Computed values

* Ga5P2Sb3 (R3m): PBEsol lowest optical phonon at the zone centre (negative if imaginary) 35.09 cm⁻¹
* vanadium ruthenium silicide (VRu3Si2) (P4/mmm): MACE-MPA-0 (machine-learned potential) lowest optical phonon at the zone centre (negative if imaginary) 105.7 cm⁻¹
* Al2ZnNiIr2Zr3 (Amm2): MACE-MPA-0 (machine-learned potential) lowest optical phonon at the zone centre (negative if imaginary) 91.53 cm⁻¹
* intermetallic Fe6Co (R-3): MACE-MPA-0 (machine-learned potential) lowest optical phonon at the zone centre (negative if imaginary) 144.7 cm⁻¹